Simulation summary

r2SCAN-D4//ωB97X-D3(BJ) gives electron-impact dissociative attachment of AlH(OH) gas forming Al(OH) and H⁻ (remark: not checked against measurements) a thermodynamic threshold (T = 0 K) of 1.03 eV.
r2SCAN molecular dynamics gives the recoil ejection of CuCl from the surface of initially clean Cu(110) surface with Cl at a coverage of 1.4 × 10¹⁴ cm⁻² (kick along the outward normal to the group CuCl as a whole with ligands that it shared with its neighbours, which has 7 Cu-Cu and 1 Cl-Cu bonds to the surface and whose Cu lies 1.83 Å below the highest atom, 0.72 nm² cell at 0 K, one trajectory after a recoil of 4.452 eV) a maximum slab-atom displacement d_max as the CuCl clears the surface of 0.26 Å.
rev-vdW-DF2//r2SCAN+rVV10 gives aniline adsorbed on bare Mo(110) slab (slab cell with a surface area of 1.12 nm²) (remark: this method missed its lab check on desorption) a non-dissociative adsorption energy (negative if bound) of -3.16 eV.
scalar-relativistic LDA gives a two-atom system of uncharged Xe and Pb in free space (lowest state found, referenced to the free atoms) (remark: not checked against measurements; lacks spin-orbit coupling, which matters here) an interaction potential at an internuclear distance of 1.2 Å of 166.2 eV, an interaction potential at an internuclear distance of 1.3 Å of 112.4 eV, an interaction potential at an internuclear distance of 1.4 Å of 77.30 eV, an interaction potential at an internuclear distance of 1.5 Å of 53.77 eV, an interaction potential at an internuclear distance of 1.6 Å of 37.65 eV and an interaction potential at an internuclear distance of 1.8 Å of 18.52 eV.
r2SCAN ΔSCF on r2SCAN+rVV10 geometries predicts that a C atom (bonded to 3 H and N; one of 10 alike) of intact adsorbed Ta(NMe2)5 on bare amorphous InGaZnO4 (coverage 0.86 per nm²) (remark: not checked against measurements; one small patch, and a learned potential made the glass; partly dissociated, with a bond stretched by over 18%; at best metastable, as a reacted form is lower; a bond of the surface opens) has a core-level C 1s binding-energy shift (relative to C bonded to 3 H and N in gaseous Ta(NMe2)5) of 0.59 eV, an initial-state part of the C 1s shift (relative to C bonded to 3 H and N in gaseous Ta(NMe2)5) of 1.40 eV and a final-state (screening) part of the C 1s shift (relative to C bonded to 3 H and N in gaseous Ta(NMe2)5) of -0.81 eV.
r2SCAN on r2SCAN+rVV10 geometries gives one H2 molecule in amorphous Al2SiO5 (at one cell's bottleneck, in a ring of 3 Al, 3 Si and 6 O atoms, centred 1.82 Å from the nearest atom of the undisturbed glass, closest contact H to O 2.24 Å) (remark: not checked against measurements; a learned potential made the glass; bonds of the glass change) an Ea for permeation (highest transition state on the easiest route through the glass vs. the free gas) of 1.20 eV and a diffusion barrier (highest point on the lowest-barrier path through the glass, relative to the lowest-energy site) of 1.29 eV.
HSE06 (partly with r2SCAN force constants) + T-matrix and Boltzmann transport predicts that silver replacing gallium (Ag_Ga) in AsGa (BTE-RTA, T = 300 K, q = -2, n_def = 1e20 cm⁻³, carrier-phonon scattering not included) (remark: the same calculation in r2SCAN missed its lab check on dopants that give free carriers; the defect's scattering is probably a little low) has a phonon frequency at 50% thermal conductivity accumulation of 1.5 THz and a phonon mean free path Λ corresponding to a normalized cumulative thermal conductivity of 50% of 140 nm.
PBE0-D3(BJ)//ωB97X-D3(BJ) gives the gas-phase dissociative electron attachment e⁻ + ZrF4(NMe3) → ZrF3(NMe3)⁻ + F (remark: not checked against measurements) a thermodynamic threshold (T = 0 K) of 6.40 eV.